| Formula | Space group | Functional | Result |
|---|---|---|---|
| Ti$_{6}$Al$_{4}$Na$_{2}$RbN$_{13}$ | P3m1 | r²SCAN+rVV10 | elongation of the Wulff polyhedron 1; surface area fraction of the dominant form on the equilibrium crystal shape 60 %; nanoparticle formation energy (size 5 nm) -1.398 eV/atom; sphericity of the Wulff shape 0.72 |
| Cu$_{4}$Ni$_{20}$Ta$_{4}$NaTe$_{4}$ | I4/mmm | r²SCAN+rVV10 | elongation of the Wulff polyhedron 1; flatness of the Wulff construction 6.08; surface area fraction of the dominant form on the equilibrium crystal shape 75 %; area-weighted mean surface energy from the Wulff construction 0.69 J m⁻²; nanoparticle formation energy (size 5 nm) -0.114 eV/atom; sphericity of the Wulff shape 0.57 |
| LiSr2TaN3F | Pbca | DFT (r2SCAN) | elongation of the Wulff polyhedron 1.03; flatness of the Wulff construction 1.67; surface area fraction of the dominant form on the equilibrium crystal shape 45 %; area-weighted mean surface energy from the Wulff construction 0.99 J m⁻²; nanoparticle formation energy (size 5 nm) -1.704 eV/atom; sphericity of the Wulff shape 0.84 |